Calculated properties

1. Ta-Nb-Ru compound TaNbRu₆ (#123): PET-OMat-S (machine-learned potential) shear modulus (Hill average) 114.9 GPa, Young's modulus (Hill average) 299.4 GPa, elastic constant C11 351.8 GPa, elastic constant C12 204.3 GPa, elastic constant C13 204.1 GPa, elastic constant C33 351.7 GPa